formula & system & theory & remark & energy required to fully detach neutral CH3 without re-optimisation of either fragment [eV] \\
\hline
Si(111), with one CH3 on each top Si atom & recoil ejection of CH3 from the surface, CH3 recoiling as a unit along the outward normal, bound to the surface by 1 C–Si bond, its C initially 0.40 Å below the uppermost atom, 1.15 nm² supercell at 0 K & r2SCAN & this method missed its lab check on differences between elements' cohesive energies & 3.45 \\